Calculated properties

MoCuZn2 (space group P4/mmm)
functional: DFT (PBEsol)
remark: doubtful: the k-mesh, or the interpolation on it, may be too coarse
electron-phonon resistivity at 300 K: 8.1 μΩ cm

HfRhPt (space group P6_3/mmc)
functional: DFT (PBEsol)
electron-phonon resistivity at 300 K: 44.7 μΩ cm

Cu3Zn (space group P6_3/mmc)
functional: r2SCAN meta-GGA
electron-phonon resistivity at 300 K: 3.1 μΩ cm

LuAg2In (space group Fm-3m)
functional: DFT (PBEsol)
electron-phonon resistivity at 300 K: 17.9 μΩ cm

Ni2PdSi2 (space group P4/mbm)
functional: DFT (PBEsol)
electron-phonon resistivity at 300 K: 19.6 μΩ cm

zirconium tin carbide MAX phase (space group P6_3/mmc)
functional: DFT (PBEsol)
electron-phonon resistivity at 300 K: 17.4 μΩ cm

RuCuP (space group F-43m), at the lattice parameters of RuPdP
functional: r2SCAN meta-GGA
electron-phonon resistivity at 300 K: 17.5 μΩ cm

SrCa2Zn (space group P4/mmm)
functional: DFT (PBEsol)
electron-phonon resistivity at 300 K: 22.3 μΩ cm

RhCu2Al4 (space group R-3m)
functional: r2SCAN meta-GGA
electron-phonon resistivity at 300 K: 14.7 μΩ cm

W3Ta2C5 (space group P-6m2), at the lattice parameters of W3Mo2C5
functional: r2SCAN meta-GGA
electron-phonon resistivity at 300 K: 26.9 μΩ cm

CuNbAl2 (space group P4/mmm)
functional: DFT (PBEsol)
electron-phonon resistivity at 300 K: 7.8 μΩ cm

RuPt2CuAl2 (space group P-4m2)
functional: r2SCAN meta-GGA
electron-phonon resistivity at 300 K: 35.9 μΩ cm

Ta3V2CN4 (space group P-6m2)
functional: r2SCAN meta-GGA
electron-phonon resistivity at 300 K: 39.6 μΩ cm

LaPdGa2Si (space group I4mm)
functional: r2SCAN meta-GGA
electron-phonon resistivity at 300 K: 24.5 μΩ cm

YCuAl5 (space group P4/mmm)
functional: r2SCAN meta-GGA
electron-phonon resistivity at 300 K: 12.6 μΩ cm

Zr2PdSi2 (space group Immm)
functional: DFT (PBEsol)
electron-phonon resistivity at 300 K: 21.5 μΩ cm

BaAu2Ga (space group R-3m), at the lattice parameters of BaCu2Ga
functional: r2SCAN meta-GGA
electron-phonon resistivity at 300 K: 16.3 μΩ cm

Ag3In (space group I4/mmm)
functional: r2SCAN meta-GGA
electron-phonon resistivity at 300 K: 5.3 μΩ cm

HfNb2Pt (space group P42/mmc)
functional: r2SCAN meta-GGA
electron-phonon resistivity at 300 K: 43.4 μΩ cm

ZnLaPt (space group P4/nmm)
functional: DFT (PBEsol)
electron-phonon resistivity at 300 K: 28.9 μΩ cm

WNb2Si2 (space group P4/mbm)
functional: DFT (PBEsol)
electron-phonon resistivity at 300 K: 36.1 μΩ cm

PdAuSn4 (space group P4/mmm)
functional: DFT (PBEsol)
electron-phonon resistivity at 300 K: 16.3 μΩ cm

molybdenum (Mo) (space group Im-3m), (111)-plane biaxial strain: +1.6%, cell clamped out of plane
functional: r2SCAN meta-GGA
electron-phonon resistivity at 300 K: 6.1 μΩ cm
experimental value: unstrained Mo (Im-3m): resistivity 5.2 μΩ cm (293 K)

fcc elemental silver, uniaxial strain ∥ [110]: +2%, transverse dimensions constant
functional: DFT (PBEsol)
electron-phonon resistivity at 300 K: 1.8 μΩ cm
experimental value: unstrained Ag (Fm-3m): resistivity 1.59 μΩ cm (bulk)

HfCuRhIn (space group F-43m)
functional: DFT (PBEsol)
electron-phonon resistivity at 300 K: 40.8 μΩ cm

Hf3ZrCN3 (space group Pmm2)
functional: r2SCAN meta-GGA
electron-phonon resistivity at 300 K: 15.7 μΩ cm

Ti2MoSi6 (space group C222)
functional: r2SCAN meta-GGA
electron-phonon resistivity at 300 K: 17.2 μΩ cm

HfZrTi2N4 (space group Pmm2)
functional: r2SCAN meta-GGA
electron-phonon resistivity at 300 K: 23.3 μΩ cm

AgZrZnSn (space group Pmmm)
functional: DFT (PBEsol)
electron-phonon resistivity at 300 K: 15.3 μΩ cm

Co2GaAl (space group P4/mmm)
functional: r2SCAN meta-GGA
electron-phonon resistivity at 300 K: 5.0 μΩ cm

HfTiMoNi (space group F-43m)
functional: r2SCAN meta-GGA
electron-phonon resistivity at 300 K: 13.2 μΩ cm

LiCu6Ge (space group P-6m2)
functional: DFT (PBEsol)
electron-phonon resistivity at 300 K: 8.5 μΩ cm